Computed values

With r2SCAN, we obtain for orthorhombic InGa4P2Bi3 in Imm2 an atomic volume of 27.7 Å³ per atom.
Calculations on cubic Ir7Sn in Fm-3m (ε_[110] = +0.8%, uniaxial) with r2SCAN yield a density of states within about 0.2 eV of the Fermi energy of 0.748 states/eV per atom, an E_strain of 1.311 meV per atom and a uniaxial stress σ (positive in tension) of 3.567 GPa.
With r2SCAN, we obtain for cubic PdNi3S4 in P-43m a computed bandgap of 0.00 eV.
With HISS, we obtain for orthorhombic NbVO4 in Pmn21 a max. atomic spin moment ms of 1.622 μB.